clean Au(100) slab, simulation cell with a 1.34 nm² cross-section parallel to the surface by RPBE//r²SCAN+rVV10 → work function 4.85 eV
a free-standing (100) film of 6 cation layers cut from polar orthorhombic (Pca21) ZrO2, polar axis c, with 2 HF taken up on each face per 26 Å² cell by one-shot HSE06 on r²SCAN+rVV10 orbitals and geometries (remark: not checked against measurements; sensitive to the arrangement of H) → change in ionisation energy from the bare film (from the bulk band edge, mean of both faces) -0.17 eV
NiSc (space group Pm-3m, #221) by RPBE + Boltzmann transport with electron-phonon scattering (remark: the same calculation in r2SCAN missed its lab check on Hall coefficients for a constant mean free path) → ordinary weak-field Hall coefficient at 295 K (negative if electron-like) -0.307 ×10⁻¹⁰ m³/C, phonon-limited Hall mobility at 295 K 3.6 cm²/(V s)
the gas-phase reaction GaH2(OEt) → GaH + EtOH by ωB97M-V//PBE0-D3(BJ) (remark: not checked against measurements) → activation enthalpy at 298 K (one step) 234.9 kJ/mol, Gibbs energy of activation at 298 K and 1 bar (one step) 233 kJ/mol, Gibbs energy of activation at 500 K and 1 bar (one step) 233 kJ/mol, Gibbs energy of activation at 700 K and 1 bar (one step) 233 kJ/mol
interstitial H in a non-crystalline In-Ga-Zn mixed oxide (In:Ga:Zn = 5:1:3 by moles of metal), 168-atom model no. 3 by HSE06 (remark: a learned potential made the glass; the activation energy is too high, to judge by measurements) → long-range migration barrier from the deepest site (charge +1) 1.42 eV
Mo(C6H6)(CO)3 adsorbate on Mo(110) by rev-vdW-DF2 → shortest bond from adsorbate Mo to surface Mo 2.84 Å, shortest bond from adsorbate C to surface Mo 2.16 Å, shortest bond from adsorbate O to surface Mo 2.11 Å, longest Mo-C bond length within the adsorbate 2.38 Å, longest C-C bond length within the adsorbate 1.42 Å, longest C-O bond length within the adsorbate 1.37 Å
hydroxylated α-Al2O3(0001), with 15.3 bridging OH per nm², band of the antisymmetric Hf-Cl stretch of Cl bonded to Hf (one mode per cell) at the reacting site before the step O-H* + O-HfCl3* → (O)2HfCl2* + HCl (earlier: HfCl4 binds at O-H and loses Cl as HCl), 1.4 nm² cell by PBEsol → mean length of the stretching bonds 2.405 Å
diamond cubic silicon (space group Fd-3m, #227), substitutional Mg dopant (Mg_Si) by HSE06 (remark: a charge may not be stable; may be too deep) → transition level above valence band (-1/-2) 0.92 eV, transition level below conduction band (-1/-2) 0.22 eV
bare a-InGaZnO4, surface Zn atom (bonded to 3 O, and to O of the adsorbate; 1.6 Å below the adsorbate-free surface's top heavy atom) beside reacted hexafluoroacetylacetone (enol) (split into C5HF6O2 (on In and Zn) and H (on O)), adsorbed at a surface density of 0.86 × 10¹⁴ per cm² by r²SCAN on r²SCAN+rVV10 geometries (remark: one small patch, and a learned potential made the glass; other products may be lower) → Bader charge of Zn (ground state) 1.33 e, Bader charge of Zn (with the core hole, counting its charge) 1.93 e
H loss from adsorbed MoO(NH2)Cl4 to give MoO(NH)Cl4* and H* on β-Mo2N(001) with Mo/N termination by harmonic transition-state theory on r²SCAN+rVV10//rev-vdW-DF2 (remark: the same calculation in rev-vdW-DF2 missed its lab check on barriers; may include the slab's own magnetism) → log10 of the forward rate constant in s⁻¹ (200 °C) -1.0, log10 of the forward rate constant in s⁻¹ (300 °C) 1.5, log10 of the forward rate constant in s⁻¹ (400 °C) 3.2
α-quartz germanium dioxide (space group P3_121, #152), Hf atom occupying a Ge lattice site (Hf_Ge), ground-state configuration in each charge state by HSEsol (remark: not checked against measurements) → relaxation volume (charge +1, Fermi level at the valence band top) 12.7 Å³, relaxation volume (charge +1, Fermi level at the conduction band bottom) 19.8 Å³
amorphous SiO2 surface with an OH density of 4.1 nm⁻², reaction O-H* + HfCp(NMe2)3 → O-Hf(C5H5)(NMe2)2* + HNMe2 (HfCp(NMe2)3 = (cyclopentadienyl)tris(dimethylamido)hafnium) at a full inhibitor layer of butanoic acid (bound by nPrCOOH + OH* → C4H7O2* + H2O; 3.4 per nm²), less one molecule per cell,, surface cell area 1.45 nm², p = 10 Pa by transition-state theory on r²SCAN+rVV10 (remark: not checked against measurements; from a constrained structure, not a true saddle; one patch of a glass that a learned potential made; the slab has a lower form; with estimated vibrations) → log10 of the prefactor of the reaction from the adsorbed state in s⁻¹ (250 °C) 10.2, log10 of the rate constant of the reaction from the adsorbed state in s⁻¹ (250 °C) 11.3, log10 of the reverse rate constant in s⁻¹ (250 °C) 5.3, log10 of the reaction probability per collision (250 °C) 0.0
InP(100)-(2×2), ending in P dimers with one H each, etch step *In + *PH + HF(g) + H2O(g) → *In-F + *PH-H + H2O(g) (HF splitting its H-F bond over In and PH, with H2O as the proton's relay), simulation cell with a 1.39 nm² cross-section parallel to the surface by RPBE//r²SCAN+rVV10 (remark: not checked against measurements) → activation barrier (from the adsorbed state) 0.87 eV, transition-state energy (relative to the separated reactants) 0.36 eV, reverse barrier (from the adsorbed products) 0.70 eV
Cu2O(100) with 5.6 bridging OH per nm² (a model of copper's native oxide), reaction Ru(tmm)(CO)3 → Ru(tmm)(CO)2* + CO (Ru(tmm)(CO)3 = tricarbonyl(trimethylenemethane)ruthenium) at a full inhibitor layer of acetylacetone (enol) (bound by Hacac + OH* → C5H7O2* + H2O; 2.8 per nm²), 1.43 nm² cell by HSE06-D3(BJ)//r²SCAN+rVV10 (remark: not checked against measurements) → reaction energy (from the separated reactants to the adsorbed products) 2.55 eV, reaction energy (from the separated reactants to the separated products) 2.57 eV
alpha-silicon nitride, Pt interstitial (Pt_i) by r²SCAN with HSE06 band edges (remark: a lower state may be missing; spin-orbit coupling matters here, and is left out; less sure for a partly filled d or f shell; the host's gap may be too narrow) → transition level above valence band (+1/0) 2.23 eV, transition level below conduction band (+1/0) 3.90 eV
amorphous InGaZnO_x (In/Ga/Zn molar ratio 2/2/1), O atom (bonded to 3 In at 2.04 to 2.08 Å), melt-quench model no. 3, without defects by HSE06 on r²SCAN geometries (remark: such values missed their lab check; a learned potential made the glass) → quadrupole coupling C_Q of ¹⁷O 5.14 MHz